Computed values

ScNiSn2 in No. 63 | DFT (r2SCAN) | states at Fermi level with spin-orbit coupling: 0.44 per eV per atom
Ag5BiS4 in No. 59 | r2SCAN shifted to the HSE06 gap | computed onset above band gap: 0.56 eV | onset of direct absorption at 10 per μm: 2.21 eV | direct absorption at 589 nm: 8.8 per μm | efficiency of an ideal solar cell 0.5 μm thick by direct absorption: 16.3 %
Zn2Al in I4/mmm | DFT (r2SCAN) | wavelength (dip in reflectance): 580 nm | reflectance (dip in reflectance): 73 %
P2S3 in No. 31 | r2SCAN with spin–orbit coupling | r2SCAN gap with the coupling: 2.48 eV